First-principles data

- NaCl-type tin selenide, Ru-for-Sn substitution (RuSn), site fraction 1/16: mBJ calculated energy gap between occupied and unoccupied states 0.100 eV
- In3GaAs4 [Amm2], Ge-for-Ga substitution (GeGa), site fraction 1/4: r2SCAN+D3(BJ)-ATM calculated energy gap between occupied and unoccupied states 0.000 eV
- anti-ReO3 copper nitride, Mo-for-Cu substitution (MoCu), site fraction 1/24: GGA-PBEsol (remark: doubtful: the moment doesn't fit the electron count, so bands are partly filled on this k-mesh) calculated energy gap between occupied and unoccupied states 0.000 eV
- Na3NbS2Se2 [Fmm2], Sb-for-Se substitution (SbSe), site fraction 1/8: DD-RSH-CAM calculated energy gap between occupied and unoccupied states 1.153 eV, total magnetic moment per cell 1 μ_B, maximum local spin moment 0.351 μ_B